Calculated properties

gas-phase reaction TaF5(C2H4) → TaF5 + C2H4 by a collision-limit estimate on r²SCAN-D4//PBE0-D3(BJ) (remark: not checked against measurements) => upper bound on log10(k∞/s⁻¹) at 200 °C 12.8
amorphous InGaZnO4 quenched at 3 K/ps, Zn atom (bonded to 4 O; 3.64 Å from the defect) at an O vacancy (charge 0; the missing O was bonded to 2 Ga and 1 Zn; nearest metals Zn at 1.4 Å, Ga at 1.6 Å, Ga at 2.6 Å, Ga at 3.2 Å and Zn at 3.5 Å) by LAK on r²SCAN geometries (remark: such values missed their lab check; a learned potential made the glass) => ⁶⁷Zn NMR quadrupolar coupling parameter C_Q -18.7 MHz
monoclinic HfO2 [P21/c], interstitial Ir, in its lowest form at each charge by HSE06 hybrid DFT (remark: not checked against measurements) => (+1/-1) charge transition level above the VBM at -1.5% hydrostatic volume change 4.279 eV, (+1/-1) charge transition level above the VBM at +1.5% hydrostatic volume change 4.298 eV, (+1/-1) charge transition level above the VBM at -2% biaxial strain in the (001) plane 4.292 eV, (+1/-1) charge transition level above the VBM at +2% biaxial strain in the (001) plane 4.300 eV, thermodynamic transition level ε(+1/-1) relative to the valence band maximum, uniaxial stress along [100] giving -1% strain 4.240 eV, thermodynamic transition level ε(+1/-1) relative to the valence band maximum, uniaxial stress along [100] giving +1% strain 4.327 eV
HCl* dissociation into Cl* and H* on O-covered Ir(111) (5.8 O atoms nm⁻²), A = 1.03 nm² by harmonic transition-state theory on rev-vdW-DF2 (remark: this method missed its lab check on clean surfaces' barriers) => log10 of the backward rate constant in site⁻¹ s⁻¹ at 300 °C and unit coverages 6.2
substitutional N on the O site in amorphous In-Zn-O (In:Zn = 1:3), O site originally coordinated by three Zn (1.97, 1.99, 2.06 Å) and one In (2.22 Å), EF at the CBM, referenced to ½N2 and ½O2 by r2SCAN meta-GGA (remark: a learned potential made the glass; not checked against measurements, and a related check on crystals missed; a single hole may be bound too weakly; one site in one model) => formation energy in charge state 0 4.50 eV
bare Cu(111), trihydrido(trimethylamine)aluminium adsorbed, 0.88 nm² cell by r²SCAN+rVV10 => ΔE_ads for the molecularly adsorbed state (negative = stable) -1.93 eV
Al(111) clean surface, reaction MoCl4* → MoCl3* + Cl* (further dissociation; following MoCl5 → MoCl4* + Cl*; the grafted Mo is bonded to four Al of the surface), surface supercell of 1.10 nm² by RPBE//r²SCAN+rVV10 (remark: not checked against measurements) => reaction energy to the product, at the best site found -0.30 eV
amorphous In-Ga-Zn-O (In:Ga:Zn = 4:2:3), In atom (bonded to 5 O at 2.07 to 2.19 Å), defect-free quenched configuration #5 by HSE06 on r²SCAN geometries (remark: such values missed their lab check, which had only other elements; a learned potential made the glass) => nuclear quadrupole interaction constant C_Q(¹¹⁵In) 108 MHz